crystal, space group, functional, surface energy γ [J/m²]
Ru5Si3(201) slab, #55, r2SCAN, 2.2